[HSE06 on r²SCAN geometries] amorphous InGaZnO4 of low density (5.53 g/cm³), In atom (neighbours O at 2.05, 2.15, 2.17 and 2.21 Å; H at 1.81 Å; nearest metal Zn at 3.20 Å; 1.81 Å from the defect) at an O vacancy holding one H (charge +1; as H on metal; the missing O was bonded to 2 In and 1 Zn; nearest metals In at 1.9 Å, In at 2.0 Å, In at 3.2 Å, Zn at 3.4 Å and In at 3.4 Å) (remark: such values missed their lab check, which had only other elements; a learned potential made the glass; includes a lasting rearrangement of the glass): ¹¹⁵In quadrupolar coupling constant C_Q = -191 MHz, η (EFG) = 0.36